Calculated properties

compound  case  method  remark  binding energy (positive if bound) relative to a free Cl atom (charge 0 before and after) [eV]  binding energy (positive if bound) relative to a free Cl atom (Fermi level at the VBM of 4H-SiC) [eV]  binding energy (positive if bound) relative to a free Cl atom (Fermi level at mid-gap of 4H-SiC) [eV]  binding energy (positive if bound) relative to a free Cl atom (Fermi level at the CBM of 4H-SiC) [eV]
extra Cl atom at the dangling bond of a Si atom bound to three C atoms in the vicinity of the Al2O3/4H-SiC(0001) interface  distance from interface 1 0.9 Å, within 4H-SiC, (0001) Si-face in contact with Al2O3  HSE06  one site in one model; the site was built around H, so may be tight; a lower structure may be missing; the passivant also bonds to other atoms; not checked against measurements  4.24  2.59  4.16  3.65